Formula, Functional, Result
the gas-phase protolysis MoBr4 + HI → MoBr3I + HBr, ωB97X-D3(BJ), "Mo–I internuclear separation for the new bond in the first-listed product 2.54 Å; Mo-I Mayer BO (bond formed, product 1) 1.28; Hirshfeld stockholder charge on the first product's molybdenum atom 0.45 e; newly formed H–Br bond distance in product 2 1.42 Å; second-product Mayer bond order for the newly created H–Br bond 0.99"
the gas-phase protolysis MoOCl3 + HI → MoOCl2I + HCl, ωB97X-D3(BJ), "Mo–I internuclear separation for the new bond in the first-listed product 2.56 Å; Mo-I Mayer BO (bond formed, product 1) 1.21; Hirshfeld stockholder charge on the first product's molybdenum atom 0.69 e; newly formed H–Cl bond distance in product 2 1.28 Å; second-product Mayer bond order for the newly created H–Cl bond 0.99"